Calculations on a surface Zn atom (bonded to 4 O; 1.2 Å below the adsorbate-free surface's top heavy atom; one of 3 alike) beside reacted SiHCl3 (split into Cl2HSi (on O) and Cl (on Zn)) on hydroxylated wurtzite ZnO(0001), with 5.6 bridging OH per nm² (coverage 0.92 per nm²) with PBEsol ΔSCF on r²SCAN+rVV10 geometries (remark: its lab check passed, but had no case like this; the slab has an unscreened polarization field; the slab's own field lowers the top's lines by roughly 0.2 eV against the substrate's; its calibration, in a metal, may not carry over; other products may be lower) yield a core-level Zn 2p3/2 binding energy (from the vacuum level of the adsorbate-free surface, calibrated to one measured line) of 1024.54 eV.
Calculations on a Zn atom (in C2H5Zn; bonded to C, and to 3 Pd of the surface) of the adsorbed product of the step ZnEt2 → ZnEt* + Et* on uncovered (111) face of palladium (at a coverage of 0.95/nm²) with PBEsol ΔSCF on r²SCAN+rVV10 geometries (remark: its lab check passed, but had no case like this; its calibration, in a metal, may not carry over; the product may have lower forms) yield a core-level Zn 2p3/2 binding energy (from the Fermi level, calibrated to one measured line) of 1020.72 eV.
Calculations on a Zn atom (in HOZn; bonded to O, and to 2 O of the surface) of the adsorbed product of the step O-ZnEt* + H2O → O-Zn(OH)* + C2H6 (earlier: ZnEt2 binds at O-H and loses Et as C2H6) on rutile SnO2(110) bearing terminal and bridging OH at 4.7 and 4.7 nm⁻² respectively (at a coverage of 0.78/nm²) with HSE06 ΔSCF on r²SCAN+rVV10 geometries (remark: its lab check passed, but had no case like this; its calibration, in a metal, may not carry over; the product may have lower forms) yield a core-level Zn 2p3/2 binding energy (from the vacuum level of the adsorbate-free surface, calibrated to one measured line) of 1027.62 eV.
With HSE06 ΔSCF on r²SCAN+rVV10 geometries, we obtain for a surface Zn atom (bonded to 3 S, and to O of the adsorbate; 0.3 Å below the adsorbate-free surface's top heavy atom) beside intact adsorbed MeOH on bare zinc-blende ZnS(110) (coverage 0.82 per nm²) (remark: its lab check passed, but had no case like this; its calibration, in a metal, may not carry over) a core-level Zn 2p3/2 binding energy (from the vacuum level of the adsorbate-free surface, calibrated to one measured line) of 1027.19 eV.